Computed values

| crystal | symmetry | system | functional | remark | result |
|---|---|---|---|---|---|
| reaction chain-C6* → 2 CCC* on Al/Ni-terminated NiAl(110) | - | chain-C6: a chain of bare carbon atoms | rev-vdW-DF2 | - | length of the breaking C-C bond at the TS 2.31 Å; magnitude of the imaginary vibrational wavenumber at the saddle point, slab kept rigid 353 cm⁻¹; q<sub>Bader</sub>(ads) at the TS -3.84 e; zero-point vibrational energy correction to the forward reaction barrier -0.05 eV |
| a-HfO<sub>2</sub> with a surface OH coverage of 6.7 per nm² | - | reaction HfCl4 → HfCl3* + Cl* at a full inhibitor layer of butylamine (bound by BuNH2 + OH* → C4H10N* + H2O; 4.2 per nm²), surface cell area 1.19 nm², p = 10 Pa | transition-state theory on optB88-vdW//r²SCAN+rVV10 | not checked against measurements; from a constrained structure, not a true saddle; one patch of a glass that a learned potential made; other bonds change too; the product can fall back, so it assumes a further step that takes 1 s; with estimated vibrations | log10 of the site-normalised net rate (s⁻¹) at 150 °C, parallel reactions not considered 4.2; log10 of the site-normalised net rate (s⁻¹) at 250 °C, parallel reactions not considered 4.1; log10 of the site-normalised net rate (s⁻¹) at 350 °C, parallel reactions not considered 2.7 |
| gas-phase reaction Mn(SiH3)(CO)5 → Mn(SiH3)(CO)4 + CO | - | - | CCSD(T)//PBE0-D3(BJ) | a large T1 diagnostic | DH_298 (bond dissociation enthalpy) 191.6 kJ/mol |
| ZnInGaO<sub>4</sub> (indium gallium zinc oxide) | R3m | point defect Si<sub>In</sub> | DD-RSH-CAM | a further charge may be stable; this method missed its lab check | max. stable charge state q 1 e; lower limit of the stable charge states 0.00 e |
| SrTiO<sub>3</sub> perovskite with 2 Nb on Ti sites and 1 strontium vacancy per 4 f.u. | - | lowest-energy configuration found, zero stress, space group C2, pseudocubic axes with a ≤ b ≤ c | DFT-LDA | the same calculation in r2SCAN+rVV10 missed its lab check; the cell is polar, so this may be a frozen ferroelectric's response; omits the quantum motion that keeps real SrTiO3 non-polar | a-axis soft-mode frequency 39 cm⁻¹; soft phonon frequency for polarization along b 47 cm⁻¹; c-axis soft-mode frequency 60 cm⁻¹; proportion of the ionic dielectric response along a arising from the soft phonon 0.47; relative weight of the soft mode in the phonon part of the permittivity (E ∥ b) 0.39; proportion of the ionic dielectric response along c arising from the soft phonon 0.15 |
| Zr (zirconium) | P6<sub>3</sub>/mmc | nickel impurity atoms dissolved | optB86b-vdW on r²SCAN geometries | the same calculation in r2SCAN missed its lab check on differences between solutes | equilibrium E<sub>a</sub> for diffusion via vacancies, from the ground-state site 2.75 eV |
| reaction Al(C<sub>2</sub>H<sub>5</sub>)<sub>2</sub>* + TaI<sub>5</sub>* → Al(C<sub>2</sub>H<sub>5</sub>)<sub>2</sub>I* + TaI<sub>4</sub>* on the Al-terminated Al<sub>3</sub>Ta(110) surface | - | - | harmonic transition-state theory on RPBE//rev-vdW-DF2 | a lower minimum lies just before the saddle; further bonds break past the saddle | log10 of the forward reaction rate per site in s⁻¹ at unit coverages and 200 °C 9.9; log10 of the forward reaction rate per site in s⁻¹ at unit coverages and 300 °C 10.2; log10 of the forward reaction rate per site in s⁻¹ at unit coverages and 400 °C 10.3 |
| tetragonal P42/nmc ZrO<sub>2</sub> with Ce substituting 6.25% of the cations | - | polar-phase (111) in-plane lattice, ε<sub>∥</sub> = -2%, this phase in its lowest-energy epitaxial orientation, single quasirandom Zr<sub>30</sub>Ce<sub>2</sub>O<sub>64</sub> supercell | HSE06 on r²SCAN+rVV10 geometries | the same calculation in r2SCAN+rVV10 missed its lab check | relative energy with respect to the ferroelectric Pca2_1 film 4.7 meV per formula unit |